Computed values

1. K3NbS4 (Pnma): r2SCAN+rVV10 formation energy -1.45 eV/atom
2. Ca2NiRuO6 (C2/m): r2SCAN+U quadrupole coupling size (Ni) 1.46 MHz, highest NQR line (Ni) 0.792 MHz, field gradient Vzz (Ru) 3.52 ×10²¹ V/m², field gradient's asymmetry (Ru) 0.13, quadrupole coupling size (Ru) 39.1 MHz, highest NQR line (Ru) 11.7 MHz
3. Cs2Te (Pnma): r2SCAN+rVV10 mean Bader charge (Cs) 0.72 e, mean Bader charge (Te) -1.45 e
4. Sc2NiAs2 (P63/mmc): DFT-r2SCAN quadrupole coupling size (Ni) 6.33 MHz, highest NQR line (Ni) 3.17 MHz
5. YGa2Bi (P4/mmm): DFT-r2SCAN unscreened plasma energy of free electrons 5.74 eV, least unscreened plasma energy over polarisations 5.63 eV, lowest plasmon 14.18 eV, plasmonic quality −ε1/ε2 at 633 nm 0.67, sunlight absorbed by an opaque piece 25 %, daylight through a 10 nm film 16 %
6. Ba3LaSb2O9 (P-3m1): DFT-r2SCAN bulk modulus 121 GPa
7. Pt2Cu2ZnGa2 (C2/m): DFT-r2SCAN quadrupole coupling size (Zn) 12.7 MHz, highest NQR line (Zn) 3.52 MHz, field gradient Vzz (Ga) 5.91 ×10²¹ V/m², field gradient's asymmetry (Ga) 0.26, quadrupole coupling size (Ga) 24.4 MHz, highest NQR line (Ga) 12.3 MHz
8. MgRh2Sb (I4/mmm): DFT-r2SCAN colour CIELAB (L*) 73, colour CIELAB (a*) 4, colour CIELAB (b*) 0.00, colour CIELAB (C*) 4
9. ZnSnF4 (C2/c): DFT-HSE06 computed band gap 4.34 eV
10. TaMnAl (Imma): DFT-r2SCAN states at Fermi level with spin-orbit coupling 0.25 per eV per atom, cohesive energy with spin-orbit coupling 5.09 eV/atom
11. Ag3HfF9 (Cc): DFT-r2SCAN nearest neighbours (Hf–F) 1.98 Å, nearest neighbours (Ag–F) 2.06 Å
12. Y2ScP3 (P-3m1): DFT-r2SCAN colour CIELAB (L*) 67, colour CIELAB (a*) 0.00, colour CIELAB (b*) 1, colour CIELAB (C*) 1
13. Ca2Ni16Ga (R3m): DFT-r2SCAN plasma frequency 3.09 eV, rms Fermi velocity 2.09 ×10⁵ m/s, resistivity times mean free path 16.0 ×10⁻¹⁶ Ω m², lowest plasma frequency 2.86 eV, highest plasma frequency 3.20 eV, resistivity times mean free path along best axis 15.0 ×10⁻¹⁶ Ω m²
14. Sr2Rh3Ge (R-3m): DFT-r2SCAN mean Bader basin volume (Sr) 16.6 Å³, mean Bader basin volume (Rh) 20.9 Å³, mean Bader basin volume (Ge) 17.9 Å³
15. Zr4In5Al2 (P2/m): DFT-r2SCAN electrons per atom (filled shells, Zr 4d) 3.2, band centre from the Fermi level (filled shells, Zr 4d) -1.98 eV, electrons per atom (filled shells, In 5s) 1.0, band centre from the Fermi level (filled shells, In 5s) -6.22 eV, electrons per atom (filled shells, In 5p) 2.2, band centre from the Fermi level (filled shells, In 5p) -3.16 eV
16. Rb2TlCrF6 (Fm-3m): r2SCAN+U volume 18.4 Å³/atom
17. Rb2KSbCl6 (P21/c): r2SCAN+rVV10 electrons per atom (filled shells, Sb 5p) 1.9, electrons per atom (filled shells, Cl 3p) 5.6, band centre from the valence band top (filled shells, Cl 3p) -2.07 eV
18. Zr3AuC (Cmcm): DFT-r2SCAN (remark: metallic, and in good metals electrons carry most of the heat) bulk over shear modulus 2.05, longitudinal sound speed 5.28 km/s, transverse sound speed 2.87 km/s, mean sound speed 3.20 km/s, Debye temperature 363 K, minimum lattice thermal conductivity 0.89 W/(m K)
19. CaSnB2S6 (R-3): DFT-r2SCAN electron density of states mass 0.85 m_e, effective density of conduction states at 300 K 2e+19 per cm³, distance to the next conduction band 1.60 eV, hole mass 0.95 m_e, hole density of states mass 1.7 m_e, effective density of valence states at 300 K 5.6e+19 per cm³
20. Fr2LiGdI6 (Fm-3m): r2SCAN+rVV10 mean Bader basin volume (Fr) 46.4 Å³, mean Bader basin volume (Li) 4.1 Å³, mean Bader basin volume (Gd) 17.9 Å³, mean Bader basin volume (I) 51.7 Å³
21. Cu4CdZnSn2S8 (P-42m): DFT-r2SCAN elastic constant (C11) 97.1 GPa, elastic constant (C12) 64.6 GPa, elastic constant (C13) 62.2 GPa, elastic constant (C33) 97.5 GPa, elastic constant (C44) 38.2 GPa, elastic constant (C66) 42.5 GPa
22. GdOF (R-3m): DFT-r2SCAN electron density of states mass 15 m_e, effective density of conduction states at 300 K 1.4e+21 per cm³, distance to the next conduction band of its spin 0.15 eV, hole mass 3.2 m_e, hole density of states mass 9.0 m_e, effective density of valence states at 300 K 6.8e+20 per cm³
23. tetragonal CaTiO3 (I4/mcm): DFT-r2SCAN electron mass (in the ab plane) 1.2 m_e, electron mass (along c) 0.56 m_e
24. KTb(C2O4)(SO4)·H2O (P21/c): r2SCAN+rVV10 formation energy -1.93 eV/atom